Calculated properties

| compound | symmetry | case | method | result |
|---|---|---|---|---|
| rhombohedral Ti2B | R3m | - | r²SCAN+SOC | density of states within about 0.2 eV of the Fermi level 0.668 states/eV per atom |
| tetragonal HfMoNiSi2 | I-4m2 | - | LDA (VWN) | density of states within about 0.2 eV of the Fermi level 0.735 states/eV per atom |
| TaZrCrRu | P4mm | - | AM05+SOC | density of states within about 0.2 eV of the Fermi level 0.751 states/eV per atom; largest spin moment on one atom 0.604 μB; largest orbital moment on one atom, in size 0.012 μB |
| tetragonal Sr2CoAuP | P4/mmm | - | DFT (LDA) | density of states within about 0.2 eV of the Fermi level 0.533 states/eV per atom |
| orthorhombic CaCu | Cmcm | - | DFT-PBEsol | density of states within about 0.2 eV of the Fermi level 0.537 states/eV per atom; mean Fermi velocity 5.539 10⁵ m/s |
| TaWMo | Amm2 | - | DFT-HSE06 | density of states within about 0.2 eV of the Fermi level 0.389 states/eV per atom |
| BaZn2AgSi | I4mm | - | SOGGA | density of states within about 0.2 eV of the Fermi level 0.398 states/eV per atom |
| hexagonal SrPdMg | P-6m2 | - | DFT-r2SCAN | density of states within about 0.2 eV of the Fermi level 0.416 states/eV per atom; mean Fermi velocity 6.806 10⁵ m/s; Drude plasma energy (mean over directions) 4.784 eV; Drude plasma energy (in the basal plane) 5.172 eV; Drude plasma energy (along c) 3.893 eV; resistivity times mean free path, ρλ (mean over directions) 17.05 10⁻¹⁶ Ω m² |
| tetragonal MoPt2Ag | P4/mmm | - | TPSS | density of states within about 0.2 eV of the Fermi level 0.555 states/eV per atom; mean Fermi velocity 5.197 10⁵ m/s |
| TiTaZn4 | P4/mmm | - | r²SCAN+SOC | density of states within about 0.2 eV of the Fermi level 0.433 states/eV per atom |
| trigonal WV5N3 | P3m1 | - | vdW-DF2 | density of states within about 0.2 eV of the Fermi level 0.808 states/eV per atom |
| cubic CuGa7 | Fm-3m | on the lattice of AgGa7 | HSE12 | density of states within about 0.2 eV of the Fermi level 0.265 states/eV per atom |